Computed values

bare TiN(100), surface N atom (bonded to 5 Ti, and to Mo of the adsorbate; level with the adsorbate-free surface's top heavy atom) beside intact adsorbed MoOCl4, coverage 0.86 per nm² / r2SCAN ΔSCF on r2SCAN+rVV10 geometries (remark: its lab check passed, but had no case like this; partly dissociated, with a bond stretched by over 18%; may be in another magnetic state) / N 1s initial-state shift vs. the substrate line: 0.25 eV
Hf(NH₃)Br₄* → Hf(NH₂)Br₄* + H* on Hf/N-terminated HfN(100) / optB88-vdW//rev-vdW-DF2 (remark: this method puts whole depositions too far uphill) / reaction energy at infinite separation of the adsorbed species: -0.64 eV
C [Fd-3m], Sn on C's site next to interstitial H, in its lowest form at each charge / HSE (remark: the pair may not be bound) / lowest principal elastic dipole moment at charge -1 and E_F = E_v (positive sign: defect expands the lattice): 42.9 eV / P_2 (principal elastic dipole components ordered P_1 ≤ P_2 ≤ P_3, positive = expansive), q = -1, E_F = E_VBM: 56.3 eV / highest elastic dipole principal value for the defect with charge -1, Fermi level at the top of the valence band (expansion positive): 90.4 eV
am-HfO₂ with a surface F concentration of 6.7 at./nm², Mo atom (bonded to 6 C) of intact adsorbed Mo(CO)6, coverage = 0.84/nm2 / r2SCAN ΔSCF on r2SCAN+rVV10 geometries (remark: not checked against measurements; one small patch, and a learned potential made the glass; the surface is metastable, as it has a lower form; less sure for a transition metal in a compound) / core-level Mo 3d5/2 binding-energy shift relative to Mo bonded to 6 C in gaseous hexacarbonylmolybdenum: -0.05 eV / initial-state part of the Mo 3d5/2 shift (relative to Mo bonded to 6 C in gaseous hexacarbonylmolybdenum): 0.78 eV / final-state (screening) part of the Mo 3d5/2 shift (relative to Mo bonded to 6 C in gaseous hexacarbonylmolybdenum): -0.83 eV
α-cristobalite SiO₂(101) surface with 4.9 single silanol groups per nm², band of the Si-O stretch of OH bonded to Si (mixed with the bend of OH bonded to Si; motion of the slab's own bonds; 5 modes per cell) at the reacting site before the step O-SiMe3* + Sn(NMe2)4 → O-Sn(NMe2)3* + SiMe3(NMe2) (earlier: SiMe3(NMe2) binds at O-H and loses NMe2 as HNMe2), slab model with a cell area of 1.6 nm² / r2SCAN+rVV10 (remark: such values missed their lab check in r2SCAN+rVV10) / intensity-weighted band center in the harmonic approximation: 925 1/cm / harmonic wavenumber with deuterium substituted for hydrogen: 900 1/cm
w-AlN, complex formed by Zr replacing Al and Ti replacing Al, charge +1, spin 1/2, about Cs symmetry, nucleus: Al with 4 N at 1.86 to 1.90 Å, 3.23 Å from the atom with the most spin, mean of 2 alike / DD-PBE0 on HSE06 geometries (remark: the isotropic part lacks core polarization) / ²⁷Al isotropic hyperfine coupling constant: 4.58 MHz / ²⁷Al anisotropic hyperfine constant b (A∥ = a + 2b): 0.78 MHz
a-In-Zn-O (cation ratio In:Zn = 1:3), O atom (of a hydroxyl; neighbours Zn at 2.06 Å (which has 4 O), Zn at 2.07 Å (4 O), In at 2.18 Å (6 O); H at 0.979 Å; 0.98 Å from the defect) at interstitial H (charge +1; as a hydroxyl; nearest metals Zn at 2.3 Å, Zn at 2.5 Å, Zn at 2.5 Å, Zn at 2.5 Å and In at 2.6 Å) / r2SCAN with half a core hole (remark: such values missed their lab check; a learned potential made the glass) / shift in the O K-edge absorption threshold with respect to the same atom without the defect: 2.54 eV / E_centroid(with defect) − E_centroid(without defect) for the same atom's O K-edge absorption: 1.26 eV
Cl at the Ru(0001)/Ta-terminated WC-type TaN(0001) coincidence interface, minimum-energy interstitial site, 1 solute atom/1.01 nm², supercell matching 16:13 surface cells, rotation θ = 13.9°, ε(TaN) = 2.2%, 2.2% / r²SCAN (remark: not checked against measurements; an idealized interface, with no sites tried inside the TaN) / segregation energy relative to a substitutional site in bulk Ru (negative = favorable segregation): -0.88 eV